Task: estimate the r²SCAN on r²SCAN+rVV10 geometries result for a free-standing (112) slab of tetragonal (P42/nmc) Hf0.5Zr0.5O2 with 3 cation layers (indexed on a 3.6 × 3.6 × 5.2 Å cell, Hf and Zr in alternate planes, bare, held to its symmetry) (remark: not checked against measurements).
Answer: E_rel of the parent crystal (reference: bulk monoclinic P21/c) 114.1 meV per cation

Q: What does optB88-vdW//r²SCAN+rVV10 give for H2O adsorbed on a full inhibitor layer of acetic acid (bound by AcOH → C2H3O2* + ½ H2; 6.7 per nm²) on bare Cu(111) (1.48 nm² cell) (remark: r2SCAN+rVV10 missed its lab check on layers' densities and losses; includes a rearrangement of the surface)?
A: The energy of molecular adsorption, with negative values meaning bound is -0.30 eV.

Q: What does HSE06 on r²SCAN geometries give for an O atom (bonded to 3 Ga; 2.55 Å from the defect) at an O vacancy holding two H (charge 0; as two H on metals; the missing O was bonded to 1 In and 2 Ga; nearest metals Ga at 1.9 Å, In at 2.4 Å, In at 3.1 Å, Ga at 3.3 Å and Ga at 3.4 Å) in amorphous In-Ga-O with In:Ga = 1:2 (remark: such values missed their lab check; a learned potential made the glass; includes a lasting rearrangement of the glass)?
A: The ¹⁷O quadrupole coupling constant (C_Q) is 7.70 MHz.

Q: What does HSE06 on r²SCAN geometries give for an In atom (bonded to 5 O; 3.34 Å from the defect) at an O vacancy (charge +2; the missing O was bonded to 1 In and 3 Zn; nearest metals Zn at 2.0 Å, Zn at 2.0 Å, Zn at 2.3 Å, In at 2.7 Å and In at 3.3 Å) in amorphous In-Zn oxide (In:Zn = 2:1) (remark: such values missed their lab check, which had only other elements; a learned potential made the glass)?
A: The ¹¹⁵In quadrupolar coupling constant C_Q is 205 MHz.

Task: estimate the r²SCAN result for a freestanding NW (wire axis ∥ [110], D = 1.32 nm) of CoSi2 (Fm-3m, cubic) (41 atoms per repeat, as Co14Si27, in a competing spin state with moments of up to 0.33 μB that sum to 0.5 μB) (remark: magnetic here, unlike the bulk, perhaps spuriously; functionals differ widely on its moments; its moments gain little, and may vanish with more k-points).
Answer: energy per 41-atom cell above the magnetic state with local moments of up to 0.07 μB totaling 0.02 μB 0.006 eV

Q: What does r²SCAN give for interstitial O at the asymmetric 33.6° grain boundary (-2 -13 5)/(-3 -3 2) (Σ33) in bcc Mo (site ranked 86 of 90 from the most stable by a learned potential, 0.72 solute atoms per nm²) (remark: not checked against measurements)?
A: The impurity segregation energy from the most stable site in the molybdenum bulk (negative if the impurity is bound) is -0.54 eV.

Q: What does r²SCAN+rVV10 give for the reaction [C4H9S]* + Hf(NMe2)4 → NMe2* + [C4H9S]Hf(NMe2)3 (Hf(NMe2)4 = tetrakis(dimethylamido)hafnium) at a full inhibitor layer of butanethiol (bound by BuSH → C4H9S* + H*; 0.7 per nm²) on dried a-SiO2 with strained, exposed Si sites and 1.4 free OH/nm² (1.45 nm² cell) (remark: an unconfirmed saddle; one patch of a glass that a learned potential made; the slab has a lower form)?
A: The dTS(Hf–S), reacting atoms is 2.75 Å, the dTS(N–Si), reacting atoms is 2.83 Å, the dTS(Hf–N), reacting atoms is 2.16 Å and the dTS(S–Si), reacting atoms is 2.13 Å.

Task: estimate the RPBE-D3//r²SCAN+rVV10 result for F2 adsorbed on the clean anatase TiO2(101) surface (coverage 0.86 per nm², reacted: split into 2 × F (on Ti), 1 F-F bond opened) (remark: not checked against measurements; other products may be lower).
Answer: reactive adsorption energy relative to the gas-phase molecule (negative = exothermic) -2.77 eV

Q: What does r²SCAN+rVV10 give for the reaction Si-C + HF → Si-F + H-C of one molecule with one Si-C bond in H-free amorphous silicon oxycarbide with 9 at.% C (Si42C10O64 model) (mean over 3 typical bonds) (remark: this method missed its lab check on reaction energies; the glass is a bond-switching model)?
A: The ΔE_rxn (vs. free molecule + empty glass, negative = favourable) is -0.21 eV.

Task: estimate the r²SCAN ΔSCF on r²SCAN+rVV10 geometries result for a Ti atom (bonded to 4 Br, and to 3 O of the surface) of intact adsorbed TiBr4 on hydroxylated α-Al2O3(0001), with 15.3 bridging OH per nm² (coverage 0.73 per nm²) (remark: not checked against measurements; less sure for a transition metal in a compound).
Answer: Ti 2p3/2 initial-state shift vs. Ti bound to 4 Br in TiBr4(g) -0.91 eV

Q: What does r²SCAN+rVV10 give for the band of the Hf-Cl stretch of Cl bonded to Hf and Ru (2 modes per cell) at the reacting site after the step HfCl4 → HfCl3* + Cl* on bare Ru(0001) (1.0 nm² cell) (remark: not checked against measurements; the product may have lower forms)?
A: The surface-normal component of the infrared intensity per cell is 2.0 km/mol.

Task: estimate the r²SCAN+rVV10 result for Ti-site co-doped Ruddlesden-Popper Sr3Ti2O7 (1 Al + 1 Nb per 2-formula-unit cell) (lowest arrangement found, stress-free, space group Amm2) (remark: not checked against measurements).
Answer: effective co-ordination number of titanium 5.9, maximum Ti displacement from the ideal position 0.10 Å, mean Al–X distance (X = bonded atom) 1.920 Å, d_min of Al bonds 1.908 Å, effective co-ordination number of aluminum 6 and maximum Al displacement from the ideal position 0.04 Å